HSE06-D3(BJ) gives the band of the bend of OH bonded to Si (one mode per cell) at the reacting site before the step O-H* + SiMe3(NMe2) → O-SiMe3* + HNMe2 on α-quartz SiO<sub>2</sub>(10-10), vicinal silanol density 7.6 nm⁻² (1.3 nm² supercell) (remark: not checked against measurements) an infrared intensity (per cell, field normal to the surface) of 18 km/mol.

PBEsol gives the band of the O-H stretch of hydrogen-bonded OH bonded to two Hf (the higher in wavenumber of 2 such; one mode per cell) at the reacting site after the step O-H* + MoO2Cl2 → O-MoO2Cl* + HCl on hydroxylated (001)-oriented monoclinic HfO<sub>2</sub> surface with 7.6 × 10¹⁴ bridging OH/cm² (1.1 nm² supercell) (remark: not checked against measurements; the product may have lower forms; rough, from few k-points) an infrared intensity (per cell, summed over both in-plane directions) of 1900 km/mol.